Computed values

Compound  Symmetry  Case  Method  Remark  Result
MgZn4SeTe4  Imm2  -  DFT (r2SCAN)  without LO-TO splitting  ω_max(Γ) 273 1/cm
In3AlS6  R3  -  DFT (r2SCAN)  -  hole effective mass (harmonic mean over directions) 0.712 mₑ
Sr2Sn3O8  C2/m  -  DFT-PBEsol  -  V/N 14.9 Å³/atom
PbGe2Si5  I-42m  -  GFN1-xTB (tight binding)  -  V/N 24.7 Å³/atom
GeNb3C3Sn  Pmm2  -  rVV10  -  V/N 17.5 Å³/atom
AlB2-type ZrB2  -  +4.5% shear strain between [0001] and [1-100]  HISS  -  calculated band-gap energy 0.00 eV
TlGa3Al2Sb6  P3m1  -  DFT-PBEsol  -  ΔE_f -0.04 eV atom⁻¹
CdSiSb2  I-42d  -  PET-OMAD-S (machine-learned potential)  -  single-crystal elastic constant C44 29.01 GPa; Poisson's ratio ν_H in the Hill approximation 0.306; v_L (polycrystal) 3.832 km s⁻¹; speed of sound (shear waves, polycrystal) 2.028 km s⁻¹; Debye temperature (elastic) 217.8 K
RbCs2K2F5  C2/m  -  hybrid DFT (HSE06)  -  effective mass of electrons 0.47 mₑ
NaAgTiF6  P312  -  DD-RSH-CAM  -  calculated direct gap E_g,dir 8.631 eV
ZrNbRuC  P-6m2  -  r2SCAN+SOC  -  V/N 14.6 Å³/atom
HfZr2SiO8  I-42m  -  SevenNet-0 (machine-learned potential)  -  single-crystal elastic constant C44 16.42 GPa; highest Γ-point phonon frequency of the simulation cell 788.3 1/cm; enthalpy of mixing ΔH_mix from the I-42m end members Zr3SiO8 and Hf3SiO8 0.602 meV/atom; Poisson's ratio ν_H in the Hill approximation 0.415
Zr6GaSi  Pm-3  -  PET-OMat-S (machine-learned potential)  -  ΔE_f -0.32 eV atom⁻¹
Ca4Zn  I4/m  on the lattice of Sr4Zn  HSEsol  -  D(E) averaged from about 0.2 eV below to about 0.2 eV above E_F 0.925 states/eV per atom
TaSi3Ge4  R3m  -  DFT (r2SCAN)  -  V/N 22.2 Å³/atom
Y2IrAgC  P4/mmm  -  DFT-PBEsol  -  V/N 18.8 Å³/atom
Al2CTe  I-42d  -  rMGGAC  -  hole effective mass (harmonic mean over directions) 0.497 mₑ
Ba2OsBiO6  R-3  -1.5% uniaxial strain along [1-100]  DFT (LDA)  not the ground state  magnetic moment 0.30 μ_B/atom
GeHf2C3  P3m1  -  B3PW91  -  calculated direct gap E_g,dir 1.865 eV
LaNiIn2Si  Imm2  -  MACE-MPA-0 (machine-learned potential)  -  lowest optical phonon frequency at Γ (imaginary shown as negative) -27.38 1/cm
CaPdO3  P6_322  -  hybrid DFT (HSE06)  -  a-axis length 5.448 Å; lattice parameter c 5.278 Å; ρ 4.761 g/cm^3; mean nearest-neighbour distance 2.075 Å
NaBiSn2O6  R3  -  SevenNet-0 (machine-learned potential)  -  B_0 117 GPa
ZrCuIn  F-43m  -  GAM  -  single-crystal elastic constant C44 47.46 GPa; Poisson's ratio ν_H in the Hill approximation 0.240; v_L (polycrystal) 4.593 km s⁻¹; speed of sound (shear waves, polycrystal) 2.686 km s⁻¹; Debye temperature (elastic) 321.2 K
ScTiCo4  F-43m  on the lattice of ScHfCo4  PBEsol+SOC  -  magnetic moment 0.43 μ_B/atom